Simulation summary

| Formula | Symmetry | Functional | Result |
|---|---|---|---|
| orthorhombic Mg14MnZn intermetallic | Amm2 | r2SCAN meta-GGA | quadrupole coupling size (Zn) 3.90 MHz; highest NQR line (Zn) 1.14 MHz |
| tetragonal SrCaMnNbO6 | I-4m2 | r²SCAN+U | quadrupole coupling size (Ca) 0.443 MHz; highest NQR line (Ca) 0.095 MHz; field gradient Vzz (Mn) -4.69 ×10²¹ V/m²; field gradient's asymmetry (Mn) 0.01; quadrupole coupling size (Mn) 37.5 MHz; highest NQR line (Mn) 11.2 MHz |
| monoclinic tantalum molybdenum sulfide (Ta2MoS6) | C2/m | r²SCAN+rVV10 | quadrupole coupling size (Mo) 5.53 MHz; highest NQR line (Mo) 1.64 MHz |
| ZrNiC | P-62m | r2SCAN meta-GGA | quadrupole coupling size (Ni) 8.80 MHz; highest NQR line (Ni) 5.00 MHz |
| monoclinic potassium copper fluoride (K2CuF8) | C2/m | r2SCAN meta-GGA | quadrupole coupling size (Cu) 66.1 MHz; highest NQR line (Cu) 33.1 MHz |
| tetragonal barium zinc gallium germanide (BaZnGaGe2) | I-4m2 | r2SCAN meta-GGA | quadrupole coupling size (Zn) 1.04 MHz; highest NQR line (Zn) 0.311 MHz; field gradient Vzz (Ga) -5.23 ×10²¹ V/m²; field gradient's asymmetry (Ga) 0.00; quadrupole coupling size (Ga) 21.6 MHz; highest NQR line (Ga) 10.8 MHz |
| V2Pd8As | Immm | r2SCAN meta-GGA | quadrupole coupling size (As) 74.4 MHz; highest NQR line (As) 40.1 MHz |
| hexagonal hafnium vanadium boride (Hf2VB6) | P6/mmm | r2SCAN meta-GGA | quadrupole coupling size (V) 1.11 MHz; highest NQR line (V) 0.239 MHz; field gradient Vzz (B) -0.44 ×10²¹ V/m²; field gradient's asymmetry (B) 0.27; quadrupole coupling size (B) 0.430 MHz; highest NQR line (B) 0.218 MHz |
| tetragonal MgTiRh intermetallic | P4/nmm | r2SCAN meta-GGA | quadrupole coupling size (Ti) 12.3 MHz; highest NQR line (Ti) 2.64 MHz; field gradient Vzz (Rh) -4.98 ×10²¹ V/m²; field gradient's asymmetry (Rh) 0.00 |
| tetragonal cerium cobalt germanide (CeCoGe) | P4/nmm | r2SCAN meta-GGA | quadrupole coupling size (Ge) 5.46 MHz; highest NQR line (Ge) 0.910 MHz |
| trigonal Ni2GaAl2 intermetallic | P-3m1 | r2SCAN meta-GGA | quadrupole coupling size (Al) 8.87 MHz; highest NQR line (Al) 2.66 MHz |
| monoclinic KZnSbTe3 | P21/m | r²SCAN+rVV10 | quadrupole coupling size (Zn) 3.27 MHz; highest NQR line (Zn) 0.967 MHz; field gradient Vzz (Sb) -5.60 ×10²¹ V/m²; field gradient's asymmetry (Sb) 0.27; quadrupole coupling size (Sb) 73.5 MHz; highest NQR line (Sb) 21.7 MHz |